Calculated properties

crystal; symmetry; theory; remark; formation energy from the elements [eV per atom]
TlCdSbBr₆; P312; HSE; -; -0.89
Co₇Pd₄Ni₅; Pmm2; SCAN+rVV10; doubtful: it includes the strain energy of another functional's geometry; 0.05
TaTiNb₅V₅; P2/m; optPBE-vdW; -; 0.08
Ba₂Zn; I4/mmm; vdW-DF3-opt1; doubtful: it includes the strain energy of another functional's geometry; -0.16